First-principles data

DFT (PBEsol) run on Hg3Zn3S4Te2 (space group Cm) finished: volume = 25 Å3/atom
DFT (r2SCAN) run on SrNi2Zn3 (space group P6/mmm) finished: lattice parameter a = 5.416 Å, c lattice constant = 3.867 Å
HSE06+SOC run on zinc blende AlP, Ir replacing Al, 1/27 substitution finished: largest orbital moment magnitude on any atom = 0.324 μ_B
HSE12 run on Ba5RhAu2 (space group Pbam) finished: density of electronic states g(E) within roughly 0.4 eV on either side of the Fermi level = 0.537 states/eV per atom
WC run on (110)-oriented ZrAu2Ga surface (space group Fm-3m), slab thickness = 11.6 Å finished: density of electronic states g(E) within roughly 0.2 eV on either side of the Fermi level = 0.547 states/eV per atom
DFT (r2SCAN) run on V4Ni2P3, (010)-oriented film, thickness ≈ 10 Å, indexed as {10-10} in the underlying hexagonal cell, W substituted for the outermost V finished: density of electronic states g(E) within roughly 0.2 eV on either side of the Fermi level = 0.642 states/eV per atom
N12 run on (110)-oriented ordered InP0.5Sb0.5 surface (space group Amm2), slab thickness = 6.4 Å finished: density of electronic states g(E) within roughly 0.2 eV on either side of the Fermi level = 0.407 states/eV per atom
DFT (PBEsol) run on FePt4Pd4 (space group I4/mmm), (110) surface, 17.4 Å film finished: electron work function = 5.2 eV
rVV10 run on TiMoS2Se2 (space group P3m1), Br replacing S (next to 3 Ti), 1/8 substitution finished: substitution energy E_sub = -0.2 eV
PET-OMat-S (machine-learned potential) run on (10-10)-oriented TaReSi surface (space group P-62m), slab thickness = 11.8 Å finished: surface energy σ = 2.5 J m-2
WC run on (100)-oriented Li2PbGeSe4 surface (space group I-42m), slab thickness = 3.4 Å finished: CBM depth below vacuum = 3.6 eV
hybrid DFT (HSE06) run on MgAuSe2O6 (space group P-1), neutral vacancy on the O sublattice (2-fold site), relative to the pure elements, supercell of 30 atoms (remark: doubtful: it includes the strain energy of another functional's geometry) finished: formation energy E_f = 1.0 eV